| Crystal | Space group | Method | Remark | Energy of mixing from InSe and GaSe in the Fm-3m structure [meV/atom] |
|---|---|---|---|---|
| In3GaSe4 | Pm-3m | HISS | doubtful | 6.771 |